[r2SCAN+rVV10] Sr2HfTiO6 (C2/m), Sn substituting for Ti, 1 in 4: substitutional energy = 4.68 eV
[HSE06] G-phase Ti6Ni7Al16, Co(Ni) center (site 1 of 2), 1 in 7: density of electronic states g(E) within roughly 0.4 eV on either side of the Fermi level = 0.255 states/eV per atom
[r2SCAN+D3(BJ)] orthorhombic Y2Rh2In (Immm): volume = 20.9 Å3/atom
[r²SCAN] orthorhombic Mg3Zn3Ga2 (Cmcm), (010) facet, 10.2 Å film: surface energy γ = 0.76 J/m2
[SOGGA11] monoclinic Sn2Ge3 (C2/m), Sb(Ge) center (site 2 of 3), 1 in 18 (remark: doubtful: it includes the strain energy of another functional's geometry): substitutional energy = 0.48 eV
[HISS] ZrSnS4 (P21/m): average electron effective mass = 0.80 m₀
[r²SCAN] rhombohedral La8Ir3 (R-3), (0001) facet, 12.2 Å film: density of electronic states g(E) within roughly 0.2 eV on either side of the Fermi level = 1.223 states/eV per atom
[r2SCAN+D3(BJ)] monoclinic BiSb3S2Se2Te2 (Cm): avg. distance from Sb to its 6 NNs = 2.900 Å, avg. distance from Bi to its 6 NNs = 2.930 Å